First-principles data

crystal  space group  case  method  remark  result
MnFePtNi  P4mm  -  DFT (PBE)  doubtful  density of states within about 0.4 eV of the Fermi energy 0.969 states/eV per atom; maximum local spin moment 3.563 μ_B
Ti6TaVC4  Cm  -  DFT-LDA  -  density of states within about 0.4 eV of the Fermi energy 0.669 states/eV per atom
Hf2NbTi5Si8  Pmm2  -  DFT (r2SCAN)  -  density of states within about 0.4 eV of the Fermi energy 0.520 states/eV per atom
In2Ga  Fmmm  Fmmm order  DFT-LDA  -  density of states within about 0.4 eV of the Fermi energy 0.415 states/eV per atom